{"formula": "hexagonal Zr3Cu4Ge2", "sg": "P-62m, #189", "xc": "r2SCAN+D3(BJ)", "computed energy band gap [eV]": 0.00}